Computed values

r2SCAN+rVV10 run on NH₂/NH-terminated β-Si₃N₄(10-10) with 4.5 NH₂ nm⁻² and 4.5 NH nm⁻², surface N atom (bonded to H and Si, and to Hf of the adsorbate; donating an H bond to N; level with the adsorbate-free surface's top heavy atom) beside the adsorbed product of the step N-H* + HfCl4 → N-HfCl3* + HCl, adsorbed at a surface density of 0.76 × 10¹⁴ per cm² (remark: the product may have lower forms) finished: bond length N-H = 1.02 Å, bond length N-Si = 1.71 Å, bond length N-Hf (to the adsorbate) = 2.01 Å, hydrogen-bond length from H to its acceptor (donated to N) = 2.12 Å
r2SCAN+rVV10 run on ZnEt2 adsorbed on 4H-SiC(0001), with one H on each top Si atom, non-dissociative adsorption, θ = 0.64 nm⁻² finished: deformation energy of the surface = 0.00 eV, deformation energy of the adsorbate = 0.00 eV, interaction energy of the deformed adsorbate and surface = -0.38 eV, nonlocal dispersion term of the adsorption energy = -0.30 eV
rev-vdW-DF2 run on hydroxylated α-cristobalite SiO₂(101) (single silanols, 4.9 OH/nm²), band of the Si-O stretch of OH bonded to Si (mixed with the motion of the slab's own bonds; one mode per cell) at the reacting site before the step O-SiH3* + H2O → O-SiH2(OH)* + H2 (earlier: SiH3(NiPr2) binds at O-H and loses NiPr2 as HNiPr2), lateral cell size 1.6 nm² finished: mean length of the stretching bonds = 1.642 Å
scalar-relativistic CCSD(T) run on an isolated pair of neutral Zn and Os atoms, lowest electronic state found, head-on collision, by centre-of-mass energy (remark: not checked against measurements; lacks spin-orbit coupling, which matters here) finished: distance of closest approach (at 1 eV) = 2.033 Å, distance of closest approach (at 3 eV) = 1.875 Å, distance of closest approach (at 10 eV) = 1.632 Å, distance of closest approach (at 30 eV) = 1.381 Å, distance of closest approach (at 100 eV) = 1.108 Å
HSE06 on r2SCAN+rVV10 geometries run on La_Zr–V_O complex at the 180° (100) domain wall in orthorhombic Pca2_1 ZrO₂, same tetragonal distortion in both domains, no polar-layer offset, q = +1, complex at nonpolar parent coordinates (0, 0, 0) and (0.25, -0.25, 0.25), 3-coordinate O site, 51 Å² of DW per complex, DW motion without O leaving its cation tetrahedron (remark: not checked against measurements; depends on the cell's width) finished: barrier for the same area of wall without the defect = 0.210 eV
r2SCAN+rVV10 run on P-doped amorphous SiO2 (PSG) with eight Si atoms for every P atom (simulation cell Si₃₂P₄O₇₄), reaction P-O + NH3 → P-NH2 + H-O of one molecule with one P-O bond, for one 1.58 Å P–O bond chosen for its low-energy transition state, attacked P coordinated by 4 O, leaving O by 2 P, P–O–P angle 132° (remark: barely checked against measurements; the glass is a bond-switching model; other bonds change too; probably about 0.2 eV too low, to judge by coupled cluster on molecules; includes the molecule's move from another atom, where it may react more easily) finished: activation barrier (from the molecule's lowest state beside the bond) = 2.03 eV
rev-vdW-DF2 run on Al/Ni-terminated NiAl(110) with one Al atom 2.1 Å below the surface replaced by Sn finished: height of Sn above the clean surface's top atoms = -2.07 Å, displacement of Sn from the lattice site = 0.05 Å, distance from Sn to the nearest Ni = 2.52 Å, distance from Sn to the nearest Al = 2.93 Å, Bader charge of Sn = 0.17 e, largest displacement of a host atom = 0.16 Å
rev-vdW-DF2 run on cyclo[C(CH₃)(O)CHCHCHCH]* on Pt(111) finished: net Bader charge on the adsorbate = -0.23 e, work function change on adsorption (one adsorbate per 1.29 nm²) = -0.91 eV, highest harmonic wavenumber of the adsorbate = 3075 cm-1
rev-vdW-DF2 run on SiBrCl₃* on Si-terminated Mo₃Si(110) (remark: this method missed its lab check; an adsorbed state has a lower form, perhaps behind a barrier) finished: adsorption energy (negative if bound) = -0.51 eV, formation energy (against HCl(g), SiH4(g), HBr(g) and H2(g)) = -3.62 eV
ωB97M-V//PBE0-D3(BJ) run on gaseous Pt(dmp)2, dmp: 3-dimethylaminopropyl finished: ground-state spin multiplicity = 1
PW6B95-D3(BJ)//ωB97X-D3(BJ) run on gas-phase reaction CH3CH2SH + cyclo[OSiH2OSiH2] → CH3CH2SSiH2OSiH2OH, second reactant: a molecular model of a siloxane ring of two Si; surface modeled: silica (remark: not checked against measurements) finished: activation enthalpy at 298 K (from separated reactants, singlet path) = 75.8 kJ/mol
optB88-vdW//rev-vdW-DF2 run on adsorbed SiCl₃ on Si-terminated tetragonal MoSi₂(112) (remark: the same calculation in rev-vdW-DF2 missed its lab check; some starts fell apart, so it may be short-lived) finished: formation energy (against HCl(g), SiH4(g) and H2(g)) = -3.67 eV
DFT (LDA) run on Sr₂HfO₄ in the Ruddlesden-Popper structure, SG P42/ncm, stress = 0, ideal RP axes a ≤ b (remark: not checked against measurements) finished: mean bond angle at the anions that join octahedra = 169.8 degrees
PBEsol ΔSCF on r2SCAN+rVV10 geometries run on bare, unpassivated NiSi(010) (space group No. 62, Pnma setting, b shortest), Cl atom (bonded to Mo, and to Si of the surface; one of 2 alike) of intact adsorbed MoOCl4, adsorbed at a surface density of 0.89 × 10¹⁴ per cm² (remark: not checked against measurements; the thin slab distorts; the surface is metastable, as it has a lower form; at best metastable, as a reacted form is lower) finished: core-level Cl 2p3/2 binding-energy shift (relative to Cl bonded to Mo in gaseous MoOCl4, after adding the adsorbate-free surface's work function) = -2.03 eV
RPBE run on single Cu adatom on a coherently strained Ag bilayer on a substrate of Mo(110) (remark: not checked against measurements; probably depends on the cell's size; the added element's arrangement is assumed) finished: hopping diffusion barrier in the easiest direction = 0.162 eV
r2SCAN-D4//ωB97X-D3(BJ) run on gas-phase dissociative electron attachment e⁻ + Si(NH2)(OMe)3 → Si(OMe)3⁻ + NH2 (remark: not checked against measurements) finished: thermochemical threshold energy at 0 K = 3.39 eV